compound & theory & local spin moment on Nb [Bohr magnetons] \\
\hline
A15 AuNb$_{3}$ & vdW-DF3-opt2 & 0.00 \\